Calculated properties

Crystal & Space group & Theory & Remark & m$_e$* [m₀] \\
\hline
triclinic ScAlBr$_5$Cl & P1 & GGA-PBE & doubtful & 1.14 \\